Calculated properties

crystal; symmetry; system; experiment; method; remark; result
CdCl2SSn; Cmcm; 2D form, 2 layers; -; rVV10; -; calculated Eg^dir 2.463 eV
Al7As5P2; Imm2; neutral point defect P_As (site 1 of 3), 28-atom cell; -; DD-RSH-CAM; -; "calculated largest energy gap near the Fermi level 2.164 eV; calculated HOMO-LUMO gap 2.164 eV"
BaBi2PdRh; P-1; point defect Si_Bi (5-fold site), 1 in 12; -; GGA-PBEsol; -; D(E) averaged from about 0.4 eV below to about 0.4 eV above EF 0.589 states/eV per atom
tin(II) bromide; P-3m1; 2D form, 2 layers; -; HSEsol; -; EA 4.2 eV
B2O6PbZr; R-3; neutral point defect B_i, 30-atom cell; -; BEEF-vdW; -; "net μ_spin per cell 1 μ_B; largest single-site spin moment (m_max) 0.170 μ_B"
Cl6LiOs; C2/m; neutral point defect Li_Os, 32-atom cell; -; vdW-DF2; -; "calculated largest energy gap near the Fermi level 0.222 eV; calculated HOMO-LUMO gap 0.222 eV"
B2Ta3; P4/mbm; point defect Ti_Ta (12-fold site), 1 in 18; -; HSE; -; D(E) averaged from about 0.4 eV below to about 0.4 eV above EF 0.253 states/eV per atom
TiSn3S5Se3; P1; neutral Se vacancy (site 2 of 3), 24-atom cell, from the pure elements; -; r²SCAN-L; doubtful: it includes the strain energy of another functional's geometry; defect formation enthalpy ΔHf 1.3 eV
ordered In0.75Al0.25Sb; C2; neutral point defect Al_Sb (next to 2 Al and 2 In), 48-atom cell, from the pure elements; -; optB86b-vdW; doubtful: it includes the strain energy of another functional's geometry; defect formation enthalpy ΔHf 1.6 eV
ScHfCoZn; P4mm; -; -; r²SCAN; -; "D(E) averaged from about 0.2 eV below to about 0.2 eV above EF 0.559 states/eV per atom; Fermi velocity averaged over the Fermi surface 3.509 10⁵ m/s; spin polarization near EF 14.55 %; largest single-site spin moment (m_max) 1.440 μ_B"
Al2CuLiSe4; I-42m; neutral point defect V_Cu, 32-atom cell, from the pure elements; -; vdW-DF2; doubtful: it includes the strain energy of another functional's geometry; defect formation enthalpy ΔHf 0.4 eV
PoSe3(0 0 1) surface; Im-3m; 8.8 Å film; -; SCAN+rVV10; -; D(E) averaged from about 0.2 eV below to about 0.2 eV above EF 0.661 states/eV per atom
Nb2WSi2; P4/mbm; (100) surface, 9.8 Å film; -; DFT-LDA; -; work function φ 4.6 eV
Li2IrCl6; R-3; sheet, 1 layer; -; PBEsol+SOC; -; magnetic moment per atom 0.0 μ_B/atom
EuIn4; -; film with its surfaces parallel to the (110) planes, about 9 Å thick, with Sn for the outermost In; -; HISS; -; calculated VBM–CBM gap 0.0 eV
CoO2Pd delafossite; -; neutral point defect C_i, 28-atom cell, from the pure elements; -; HSE; doubtful: it includes the strain energy of another functional's geometry; defect formation enthalpy ΔHf 4.3 eV
beta-tellurium monoiodide; -; 2D form, 1 layer; bulk TeI (β, C2/m): band gap = 0.78 eV (single crystal, thermal gap from conductivity, electrical conductivity vs temperature); HISS; -; calculated VBM–CBM gap 2.0 eV
N4Nb2TaV(11-20) surface; P-6m2; 4.3 Å film; -; r²SCAN; doubtful: it includes the strain energy of another functional's geometry; surface energy σ 3.2 J/m²
O6OsSr2; P-3; point defect Na_Sr, 1 in 6; -; WC; -; "net μ_spin per cell 1 μ_B; largest single-site spin moment (m_max) 0.177 μ_B"
ordered MoSe0.5Te1.5; C2/m; 2D form, 2 layers; -; r²SCAN+rVV10; -; "mean NN distance 2.629 Å; separation of the outermost nuclei along the surface normal 10.85 Å; average spacing between adjacent layers 7.138 Å"
MoNb2Si; P4_2/mmc; -; -; r²SCAN; -; B0 215 GPa
Pb3SeTe2(0 0 1) surface; Immm; 6.7 Å film; -; GGA-PBEsol; -; work function φ 4.6 eV
ordered Nb3In0.25Al0.75; Pmmm; neutral point defect V_Al (site 2 of 2), 32-atom cell; -; GGA-PBEsol; -; D(E) averaged from about 0.4 eV below to about 0.4 eV above EF 1.240 states/eV per atom
lithium gallate(1 1 0) surface; I-42d; 4.7 Å film; bulk LiGaO2 (Pna21): band gap = 5.2 eV; GGA-PBEsol; -; calculated Eg^dir 2.631 eV
O9Sr3TaTi2; P-3m1; neutral point defect Sr_Ti, 45-atom cell; -; HSE; -; D(E) averaged from about 0.4 eV below to about 0.4 eV above EF 0.130 states/eV per atom
Co2Fe4Mn3Ni; Pmmm; -; -; GGA-PBEsol; "doubtful; without LO-TO splitting"; highest phonon wavenumber at q = 0 (without LO–TO splitting) 287 cm⁻¹
Fe7Mn(1 0 0) surface; I4/mmm; 9.9 Å film; -; HSE; -; calculated VBM–CBM gap 0.0 eV
Np2Se5; P42/nmc; Sb substituting for Se (4-fold site), 10% Sb; -; HSE; -; "net μ_spin per cell 13.21 μ_B; largest single-site spin moment (m_max) 3.549 μ_B"
germanium carbide; P2/m; neutral point defect O_i, 32-atom cell; -; GFN1-xTB (tight binding); -; calculated HOMO-LUMO gap 0.102 eV
Ni4Ti3; R-3; -; -; HSE; -; D(E) averaged from about 0.4 eV below to about 0.4 eV above EF 0.498 states/eV per atom
Co6Ru; R-3; -; -; GGA-PBEsol; -; magnetic moment per atom 1.1 μ_B/atom
In2La3Zn(1 1 0) surface; P4/mmm; 10.6 Å film; -; r²SCAN+SOC; -; D(E) averaged from about 0.2 eV below to about 0.2 eV above EF 0.744 states/eV per atom